{"compound": "hexagonal Al2PtHf6", "space_group": "P-62m", "system": "+1.6% uniaxial strain along [1-100]", "method": "r²SCAN", "density of states within about 0.2 eV of the Fermi energy [states/eV per atom]": 0.730, "E_strain [meV atom⁻¹]": 2.610, "uniaxial stress σ (positive in tension) [GPa]": 2.596}
{"compound": "tetragonal AlCu3Ni", "space_group": "I4mm", "system": "at 2.5 GPa", "method": "LDA", "density of states within about 0.2 eV of the Fermi energy [states/eV per atom]": 0.425}
{"compound": "monoclinic In2Ca3Ge4", "space_group": "C2/m", "method": "GGA-PBEsol", "density of states within about 0.2 eV of the Fermi energy [states/eV per atom]": 0.262}
{"compound": "Bi2RuFeO6", "space_group": "R-3m", "method": "GGA-PBEsol", "density of states within about 0.2 eV of the Fermi energy [states/eV per atom]": 0.336, "spin polarisation near the Fermi level [%]": -93.97, "maximum local spin moment [μ_B]": 3.716}
{"compound": "tetragonal Cd2Au2ScY", "space_group": "P4/mmm", "system": "-3% biaxial strain in the (110) plane", "method": "GGA-PBEsol", "density of states within about 0.2 eV of the Fermi energy [states/eV per atom]": 0.451, "E_strain [meV atom⁻¹]": 25.25, "mean in-plane normal stress in the tension-positive convention [GPa]": -7.030}
{"compound": "tetragonal AgPd8", "space_group": "I4/mmm", "method": "r²SCAN", "density of states within about 0.2 eV of the Fermi energy [states/eV per atom]": 1.643}
{"compound": "tetragonal La2Mg", "space_group": "I4/mmm", "system": "at 3 GPa", "method": "r²SCAN", "density of states within about 0.2 eV of the Fermi energy [states/eV per atom]": 0.999, "Fermi-surface average of v_F [10⁵ m/s]": 3.932}
{"compound": "tetragonal Ga2CuMn", "space_group": "P4/mmm", "method": "GGA-PBEsol", "density of states within about 0.2 eV of the Fermi energy [states/eV per atom]": 0.399, "Fermi-surface average of v_F [10⁵ m/s]": 4.827, "spin polarisation near the Fermi level [%]": 18.68, "VRH shear modulus G [GPa]": 51.45, "VRH-averaged elastic modulus E [GPa]": 136.9, "C11 [GPa]": 229.9}
{"compound": "tetragonal SnTe3", "space_group": "P4/nmm", "system": "started as P4/nmm", "method": "r²SCAN", "density of states within about 0.2 eV of the Fermi energy [states/eV per atom]": 0.425}
{"compound": "MnB4", "space_group": "Pnnm", "method": "r²SCAN", "density of states within about 0.2 eV of the Fermi energy [states/eV per atom]": 0.117, "spin polarisation near the Fermi level [%]": -2.05, "maximum local spin moment [μ_B]": 0.739}
{"compound": "cubic SnInAg", "space_group": "F-43m", "method": "rSCAN", "density of states within about 0.2 eV of the Fermi energy [states/eV per atom]": 0.338, "Fermi-surface average of v_F [10⁵ m/s]": 9.474}
{"compound": "tetragonal InAu8", "space_group": "I4/mmm", "method": "HSE06", "remark": "doubtful", "density of states within about 0.2 eV of the Fermi energy [states/eV per atom]": 0.265}
{"compound": "tetragonal Cd4Sb2Se", "space_group": "I4/mmm", "method": "r²SCAN", "density of states within about 0.2 eV of the Fermi energy [states/eV per atom]": 0.394}
{"compound": "LaNiCoSn2", "space_group": "P4/nmm", "method": "r²SCAN", "density of states within about 0.2 eV of the Fermi energy [states/eV per atom]": 0.684, "spin polarisation near the Fermi level [%]": -15.98, "maximum local spin moment [μ_B]": 1.239}
{"compound": "orthorhombic V2HfN2", "space_group": "Immm", "method": "r²SCAN", "density of states within about 0.2 eV of the Fermi energy [states/eV per atom]": 0.598, "VRH shear modulus G [GPa]": 129.3, "VRH-averaged elastic modulus E [GPa]": 329.2, "Poisson's ratio from the Hill-averaged bulk and shear moduli": 0.273, "longitudinal sound speed in the polycrystalline material [km s⁻¹]": 6.819, "aggregate shear-wave velocity V_S [km s⁻¹]": 3.812}
{"compound": "orthorhombic NiCu3Se2S2", "space_group": "Cmm2", "method": "WC", "density of states within about 0.2 eV of the Fermi energy [states/eV per atom]": 0.771}
{"compound": "C15 Ir2U", "method": "PBEsol+SOC", "remark": "doubtful", "density of states within about 0.2 eV of the Fermi energy [states/eV per atom]": 1.675, "maximum local spin moment [μ_B]": 0.826, "highest atom-resolved orbital moment m_L in absolute value [μ_B]": 0.676}
{"compound": "orthorhombic RuLaC2", "space_group": "Amm2", "method": "r2SCAN+rVV10", "density of states within about 0.2 eV of the Fermi energy [states/eV per atom]": 0.391, "Fermi-surface average of v_F [10⁵ m/s]": 3.941}
{"compound": "orthorhombic Ni3PtFe3Mn", "space_group": "Imm2", "system": "+1% biaxial strain in the (001) plane", "method": "GGA-PBEsol", "density of states within about 0.2 eV of the Fermi energy [states/eV per atom]": 1.008, "spin polarisation near the Fermi level [%]": -2.52, "maximum local spin moment [μ_B]": 2.752, "E_strain [meV atom⁻¹]": 1.780, "mean in-plane normal stress in the tension-positive convention [GPa]": 2.245}
{"compound": "Ti2MoCo", "space_group": "Fm-3m", "method": "GGA-PBEsol", "density of states within about 0.2 eV of the Fermi energy [states/eV per atom]": 0.972, "Fermi-surface average of v_F [10⁵ m/s]": 3.080}
{"compound": "hexagonal Bi2NiMn6", "space_group": "P-62m", "method": "optB88-vdW", "density of states within about 0.2 eV of the Fermi energy [states/eV per atom]": 0.518, "maximum local spin moment [μ_B]": 3.862}
{"compound": "tetragonal FeHfSi", "space_group": "P4/nmm", "method": "HISS", "density of states within about 0.2 eV of the Fermi energy [states/eV per atom]": 0.317, "VRH shear modulus G [GPa]": 106.6, "VRH-averaged elastic modulus E [GPa]": 261.5, "C11 [GPa]": 328.6, "C12 [GPa]": 86.62, "C13 [GPa]": 87.37}
{"compound": "Ti2Ir2Co2ZnGa", "space_group": "P-4m2", "method": "r²SCAN", "density of states within about 0.2 eV of the Fermi energy [states/eV per atom]": 0.335, "spin polarisation near the Fermi level [%]": 62.30, "VRH shear modulus G [GPa]": 72.90, "VRH-averaged elastic modulus E [GPa]": 195.1, "C11 [GPa]": 336.2, "C12 [GPa]": 90.78}
{"compound": "trigonal NbHf2S3Te3", "space_group": "P3m1", "system": "-3% biaxial strain in the (0001) plane", "method": "HSE12", "density of states within about 0.2 eV of the Fermi energy [states/eV per atom]": 0.299}
{"compound": "tetragonal Sn5RuSc", "space_group": "P4/mmm", "method": "rMS-RPBEl", "density of states within about 0.2 eV of the Fermi energy [states/eV per atom]": 0.489}
{"compound": "orthorhombic Zr2B3", "space_group": "Cmcm", "method": "vdW-DF2", "density of states within about 0.2 eV of the Fermi energy [states/eV per atom]": 0.381}
{"compound": "monoclinic FeHf5", "space_group": "C2/m", "system": "+1.5% uniaxial strain along [001], other dimensions held", "method": "OFR2", "density of states within about 0.2 eV of the Fermi energy [states/eV per atom]": 1.048}
{"compound": "orthorhombic AlAgRu3Mo3", "space_group": "Pmm2", "method": "r2SCAN+SOC", "density of states within about 0.2 eV of the Fermi energy [states/eV per atom]": 0.903}
{"compound": "trigonal TiScGeN", "space_group": "P-3m1", "method": "GGA-PBEsol", "density of states within about 0.2 eV of the Fermi energy [states/eV per atom]": 0.511, "VRH shear modulus G [GPa]": 84.81, "VRH-averaged elastic modulus E [GPa]": 212.5, "C11 [GPa]": 223.3, "C12 [GPa]": 65.06, "C13 [GPa]": 116.9}
{"compound": "hexagonal Al2Cu3La", "space_group": "P6/mmm", "system": "on the lattice of LaAg3Al2", "method": "r2SCAN+rVV10", "density of states within about 0.2 eV of the Fermi energy [states/eV per atom]": 0.519}
{"compound": "rhombohedral CuGdO3", "space_group": "R-3c", "method": "PBEsol+U", "density of states within about 0.2 eV of the Fermi energy [states/eV per atom]": 0.251, "spin polarisation near the Fermi level [%]": -0.84, "maximum local spin moment [μ_B]": 6.855}
{"compound": "tetragonal SnGaYSi", "space_group": "P4/mmm", "system": "+2% biaxial strain in the (110) plane", "method": "HISS", "density of states within about 0.2 eV of the Fermi energy [states/eV per atom]": 0.303, "E_strain [meV atom⁻¹]": 8.799, "mean in-plane normal stress in the tension-positive convention [GPa]": 3.214}